First-principles data

- CsRb3Na2P2 in P3m1: HSE energy of formation -0.2 eV/atom
- Ca2Co3Au in R-3m: PET-OMat-S (machine-learned potential) energy of formation -0.1 eV/atom